DFT results

compound	symmetry	case	method	result	experiment
B2 ScRu	-	-	PBEsol	D(E) averaged from about 0.2 eV below to about 0.2 eV above EF 0.902 states/eV per atom; Fermi-surface average of vF 5.301 10⁵ m/s; modulus of rigidity (Hill average) 57.44 GPa; Young's modulus E in the Hill approximation 153.6 GPa; second-order elastic constant C11 257.2 GPa; second-order elastic constant C12 106.9 GPa	Young's modulus 155 GPa (B2)
CuS2	Pnnm	-	LDA	D(E) averaged from about 0.2 eV below to about 0.2 eV above EF 0.398 states/eV per atom	-
CdPb2S2Se	I4/mmm	at the lattice parameters of MgPb2S2Se	PBEsol	D(E) averaged from about 0.2 eV below to about 0.2 eV above EF 0.032 states/eV per atom	-
antiperovskite Ni3CdC	-	at the lattice parameters of Ni3CdN	PBE	D(E) averaged from about 0.2 eV below to about 0.2 eV above EF 0.810 states/eV per atom; largest atomic spin magnetic moment 0.000 Bohr magnetons	-
fcc Au	-	(001)-plane biaxial strain: +2%	LDA	D(E) averaged from about 0.2 eV below to about 0.2 eV above EF 0.286 states/eV per atom; Fermi-surface average of vF 13.39 10⁵ m/s; intraband plasma frequency ωp (isotropic average) 8.902 eV; ωp (basal plane) 8.909 eV; ωp ∥ c 8.888 eV; directionally averaged resistivity–mean free path product 8.377 10⁻¹⁶ Ω m²	unstrained Au (Fm-3m): plasma energy 9.06 eV (Drude fit to measured dielectric function), plasma energy 8.83 eV (optical constants), plasma energy 9 eV (approximate, Drude plasma energy)
CuNiAl3	P3m1	at the lattice parameters of PtNiAl3	LDA (VWN)	D(E) averaged from about 0.2 eV below to about 0.2 eV above EF 0.204 states/eV per atom	-
BaAg2As2	I4/mmm	on the lattice of BaPd2As2	PBEsol	D(E) averaged from about 0.2 eV below to about 0.2 eV above EF 0.340 states/eV per atom; intraband plasma frequency ωp (isotropic average) 3.176 eV; ωp (basal plane) 2.986 eV; ωp ∥ c 3.525 eV; directionally averaged resistivity–mean free path product 25.04 10⁻¹⁶ Ω m²; basal-plane resistivity scaling figure of merit (ρ0λ) 31.02 10⁻¹⁶ Ω m²	-
TiAl3	P4/mmm	-	PBEsol	D(E) averaged from about 0.2 eV below to about 0.2 eV above EF 0.753 states/eV per atom; Fermi-surface average of vF 3.839 10⁵ m/s	-
δ-TiN	-	-	PBEsol	D(E) averaged from about 0.2 eV below to about 0.2 eV above EF 0.401 states/eV per atom; Fermi-surface average of vF 7.362 10⁵ m/s; intraband plasma frequency ωp (isotropic average) 7.923 eV; directionally averaged resistivity–mean free path product 5.941 10⁻¹⁶ Ω m²	plasma energy 7 eV
alpha-ThSi2-type LaSi2	I41/amd	-	PBE	D(E) averaged from about 0.2 eV below to about 0.2 eV above EF 0.499 states/eV per atom	-
AgAl3	R-3m	at the lattice parameters of NiAl3	LDA	D(E) averaged from about 0.2 eV below to about 0.2 eV above EF 0.379 states/eV per atom	-
NbRh	P6_3/mmc	-	r2SCAN+SOC	D(E) averaged from about 0.2 eV below to about 0.2 eV above EF 0.749 states/eV per atom; Fermi-surface average of vF 4.413 10⁵ m/s	-